Simulation summary

wurtzite gallium mononitride (space group #186), nearest-neighbor Nᵢ–B_Ga pair, charge +3, atom: B with 3 N at 1.45 to 1.47 Å, part of the defect by r2SCAN → ground-state Bader charge of B 2.21 e
bare AlN(10-10), B atom (in B2H6; bonded to 4 H, and to Al of the surface) of reacted B2H6 (rearranged), coverage 1.08 per nm² by r2SCAN on r2SCAN+rVV10 geometries (remark: other products may be lower) → ground-state Bader charge of B 1.74 e, Bader charge on B in the core-hole state, including the charge of the hole -0.10 e, ΔN_Bader of the adsorbate (core-hole state minus ground state, overestimates charge transfer) 0.20
excess boron atom in a-Ti₄₂Si₈N₅₀, in one cell, at the most stable site, with nearby atoms N 1.50, N 1.50, Si 2.10, Ti 2.40, Ti 2.81, Ti 2.96, Ti 2.97 Å away by r2SCAN (remark: a learned potential made the glass) → QTAIM charge on B 1.04 e, est. partial vol. of B -0.4 Å3, largest single-atom displacement in the host matrix (species: Ti) 1.29 Å
cubic boron nitride, nearest-neighbor Hᵢ–V_N pair, charge +2 by r2SCAN (remark: the H fills the vacancy) → Q_B (Bader, single atom at r = 1.6 Å from the defect centre) 2.10 e, mean QTAIM charge q(B) of 3 atoms 1.9 Å from the centre of the defect 2.15 e, mean QTAIM charge q(N) of 3 atoms 2.4 Å from the centre of the defect -2.19 e, mean QTAIM charge q(N) of 5 atoms 2.5 Å from the centre of the defect -2.20 e, mean QTAIM charge q(N) of 3 atoms 2.6 Å from the centre of the defect -2.19 e